First-principles data

Crystal & Case & Method & Remark & Quadrupole coupling C_Q of ¹⁷O [MHz] & Field-gradient asymmetry η \\
\hline
amorphous ternary oxide containing gallium and zinc in a mole ratio of 1 to 1 & O atom (bonded to 2 Ga and 1 Zn at 1.85 to 1.97 Å), defect-free quenched configuration #4 & r²SCAN & such values missed their lab check; a learned potential made the glass & 4.77 & 0.88 \\